Computed values

When ScNbO₄ [Pnc2, no. 30] is calculated with DFT-PBEsol, the G_H is 65.88 GPa, the Young's modulus E in the Hill approximation is 174.4 GPa, the ν_VRH is 0.324, the longitudinal wave velocity of the polycrystalline aggregate is 7.224 km s⁻¹ and the polycrystalline shear wave velocity is 3.689 km s⁻¹.
When La₂Zn₂I [P-6m2, no. 187] is calculated with DFT-PBEsol, the room-temperature resistivity is 80.5 μΩ-cm.
When C15 ZrNi₂ is calculated with MACE-MPA-0 (machine-learned potential), the E_form is -0.41 eV atom⁻¹.
When Mg₃Y₂Mn [P4/mmm, no. 123] is calculated with MACE-MPA-0 (machine-learned potential), the lowest q = 0 optical phonon frequency ν_opt (minus sign if imaginary) is 71.21 cm-1.
We ran DFT-PBEsol on Cu₂HgIn₂Se₄S [Cm, no. 8] and found that its polycrystalline shear wave velocity is 1.842 km s⁻¹ and its Debye temperature (elastic) is 213.0 K.
We ran DFT-r2SCAN on Ba2AuIn3 [Cm] and found that its average Au-site bond length (4 nearest neighbors) is 3.009 Å.
We ran RPA@r²SCAN on GaB₂NP₂ [P3m1, no. 156] and found that its E_form is -0.53 eV atom⁻¹.
We ran DFT-PBEsol on VCu [Cmmm, no. 65] and found that its mean atomic volume is 12.3 Å3/atom.
We ran GFN1-xTB (tight binding) on In₆NP₄As [R3, no. 146] (+1% biaxial strain in the (0001) plane) and found that its lowest q = 0 optical phonon frequency ν_opt (minus sign if imaginary) is 42.76 cm-1.
When ZnPd2Cu [Fm-3m] is calculated with DFT-PBEsol, the mean atomic volume is 13.3 Å3/atom.
When Ga₂AlN₂P [Cm, no. 8] is calculated with PET-OMAD-S (machine-learned potential), the G_H is 79.97 GPa, the Young's modulus E in the Hill approximation is 201.1 GPa, the ν_VRH is 0.257, the empirically predicted hardness H_V is 12.07 GPa, the longitudinal wave velocity of the polycrystalline aggregate is 7.288 km s⁻¹ and the polycrystalline shear wave velocity is 4.168 km s⁻¹.
When SnSi₂CGe₂ [I-4m2, no. 119] is calculated with DFT-r2SCAN (remark: doubtful), the density of states within about 0.2 eV of the Fermi energy is 0.215 states/eV per atom.